## LaMgCd2 [No. 225]
DFT-r2SCAN results
La–Cd nearest-neighbor distance: 3.21 angstrom
Mg–Cd nearest-neighbor distance: 3.21 angstrom

## ZrAgAuZn [No. 216]
DFT-r2SCAN results
Ag–Zn nearest-neighbor distance: 2.84 angstrom
Zr–Ag nearest-neighbor distance: 2.84 angstrom
Zr–Au nearest-neighbor distance: 2.84 angstrom

## Ca2Ni16Ga [No. 160]
DFT-r2SCAN results
Ni–Ga nearest-neighbor distance: 2.34 angstrom
minimum Ni–Ni interatomic distance: 2.35 angstrom
Ca–Ni nearest-neighbor distance: 2.94 angstrom

## SrCuMnTe3 [No. 11]
r²SCAN+rVV10 results
minimum Cu–Cu interatomic distance: 2.62 angstrom
Cu–Te nearest-neighbor distance: 2.62 angstrom
Mn–Te nearest-neighbor distance: 2.79 angstrom
Sr–Te nearest-neighbor distance: 3.31 angstrom

## K3Na3CoBr8 [R-3m]
r²SCAN+U+rVV10 results
Co–Br nearest-neighbor distance: 2.66 angstrom
Na–Br nearest-neighbor distance: 2.95 angstrom
K–Br nearest-neighbor distance: 3.20 angstrom

## Yb2Ni7 [No. 166]
DFT-r2SCAN results
minimum Ni–Ni interatomic distance: 2.39 angstrom
Yb–Ni nearest-neighbor distance: 2.81 angstrom

## pseudo-hollandite TlCr5Se8
DFT-r2SCAN results
Cr–Se nearest-neighbor distance: 2.49 angstrom
Tl–Se nearest-neighbor distance: 3.47 angstrom

## argyrodite Cu8SiSe6 [No. 31]
DFT-r2SCAN results
Si–Se nearest-neighbor distance: 2.23 angstrom
Cu–Se nearest-neighbor distance: 2.36 angstrom

## K2SrCdI6 [R3]
r²SCAN+rVV10 results
Cd–I nearest-neighbor distance: 2.98 angstrom
Sr–I nearest-neighbor distance: 3.22 angstrom
K–I nearest-neighbor distance: 3.43 angstrom

## Ti3TaIr12 [No. 123]
DFT-r2SCAN results
Ti–Ir nearest-neighbor distance: 2.71 angstrom
minimum Ir–Ir interatomic distance: 2.73 angstrom
Ta–Ir nearest-neighbor distance: 2.73 angstrom

## Cd(HF2)2 [Fddd]
DFT-r2SCAN results
H–F nearest-neighbor distance: 1.14 angstrom
Cd–F nearest-neighbor distance: 2.31 angstrom

## Ti6CuBi2 [No. 189]
DFT-r2SCAN results
Ti–Cu nearest-neighbor distance: 2.48 angstrom
Ti–Bi nearest-neighbor distance: 2.88 angstrom

## NdNi2B2C [I4/mmm]
DFT-r2SCAN results
B–C nearest-neighbor distance: 1.50 angstrom
Ni–B nearest-neighbor distance: 2.09 angstrom
Nd–C nearest-neighbor distance: 2.60 angstrom

## Rb3CeTb3Se8 [No. 166]
r²SCAN+rVV10 results
Ce–Se nearest-neighbor distance: 2.87 angstrom
Tb–Se nearest-neighbor distance: 2.88 angstrom
Rb–Se nearest-neighbor distance: 3.42 angstrom

## PuSnAsO [No. 166]
r²SCAN+rVV10 results
Pu–O nearest-neighbor distance: 2.31 angstrom
Sn–As nearest-neighbor distance: 2.72 angstrom

## La12Ni6Si [No. 204]
DFT-r2SCAN results
minimum Ni–Ni interatomic distance: 2.57 angstrom
La–Ni nearest-neighbor distance: 2.76 angstrom
La–Si nearest-neighbor distance: 3.61 angstrom

## K4CeU3S8 [No. 166]
r²SCAN+rVV10 results
U–S nearest-neighbor distance: 2.83 angstrom
Ce–S nearest-neighbor distance: 2.86 angstrom
K–S nearest-neighbor distance: 3.17 angstrom

## Sn3TeS2 [No. 71]
r²SCAN+rVV10 results
Sn–S nearest-neighbor distance: 2.88 angstrom
Sn–Te nearest-neighbor distance: 3.01 angstrom

## CaAgAuAl2 [Imm2]
DFT-r2SCAN results
Au–Al nearest-neighbor distance: 2.49 angstrom
Ag–Al nearest-neighbor distance: 2.55 angstrom
Ca–Au nearest-neighbor distance: 3.16 angstrom

## Ga2RhC4O4Cl7 [No. 2]
r²SCAN+rVV10 results
C–O nearest-neighbor distance: 1.13 angstrom
Rh–C nearest-neighbor distance: 1.95 angstrom
Ga–Cl nearest-neighbor distance: 2.14 angstrom

## Zr2Nb3Ru [P63/mmc]
DFT-r2SCAN results
Nb–Ru nearest-neighbor distance: 2.68 angstrom
Zr–Nb nearest-neighbor distance: 3.09 angstrom

## Sc9Ni5Ge8 [No. 71]
DFT-r2SCAN results
Ni–Ge nearest-neighbor distance: 2.30 angstrom
Sc–Ge nearest-neighbor distance: 2.71 angstrom

## Li2Mg3GeSi [No. 160]
DFT-r2SCAN results
Li–Mg nearest-neighbor distance: 2.65 angstrom
Li–Si nearest-neighbor distance: 2.67 angstrom
Mg–Si nearest-neighbor distance: 2.71 angstrom
Mg–Ge nearest-neighbor distance: 2.73 angstrom

## TaNb3Ni2 [Fmm2]
DFT-r2SCAN results
minimum Ni–Ni interatomic distance: 2.43 angstrom
Nb–Ni nearest-neighbor distance: 2.62 angstrom
Ta–Ni nearest-neighbor distance: 2.62 angstrom

## LaAg4In8 [No. 139]
DFT-r2SCAN results
Ag–In nearest-neighbor distance: 2.92 angstrom
La–In nearest-neighbor distance: 3.45 angstrom

## TiWP2 [No. 44]
DFT-r2SCAN results
W–P nearest-neighbor distance: 2.44 angstrom
Ti–P nearest-neighbor distance: 2.47 angstrom

## La4TiSn8 [No. 25]
DFT-r2SCAN results
Ti–Sn nearest-neighbor distance: 2.70 angstrom
minimum Sn–Sn interatomic distance: 2.95 angstrom
La–Sn nearest-neighbor distance: 3.29 angstrom

## PbLu2F8 [No. 12]
DFT-r2SCAN results
Lu–F nearest-neighbor distance: 2.20 angstrom
Pb–F nearest-neighbor distance: 2.58 angstrom

## C16H19NO [No. 2]
r²SCAN+rVV10 results
H–N nearest-neighbor distance: 1.02 angstrom
C–H nearest-neighbor distance: 1.08 angstrom
C–O nearest-neighbor distance: 1.24 angstrom
minimum C–C interatomic distance: 1.35 angstrom

## Ca2RhPt3Ga4 [No. 115]
DFT-r2SCAN results
Pt–Ga nearest-neighbor distance: 2.48 angstrom
Rh–Ga nearest-neighbor distance: 2.48 angstrom
Ca–Ga nearest-neighbor distance: 3.23 angstrom

## Zr2NbGa2 [P4/mbm]
DFT-r2SCAN results
minimum Ga–Ga interatomic distance: 2.52 angstrom
Zr–Ga nearest-neighbor distance: 2.73 angstrom
Nb–Ga nearest-neighbor distance: 2.83 angstrom

## Ce2NiN2 [No. 139]
DFT-r2SCAN results
Ni–N nearest-neighbor distance: 1.88 angstrom
Ce–N nearest-neighbor distance: 2.33 angstrom